{"compound": "the reaction CH2N* → HCN* + H* on Ru(10-15)", "method": "optB88-vdW//rev-vdW-DF2", "remark": "not checked against measurements", "reaction energy E_rxn, non-interacting separate adsorbates [eV]": -0.46}
{"compound": "the reaction MoF5* + Al* → MoF4* + AlF* on Mo(110)", "method": "RPBE//rev-vdW-DF2", "remark": "this method puts whole depositions too far uphill", "reaction energy E_rxn, non-interacting separate adsorbates [eV]": -1.39}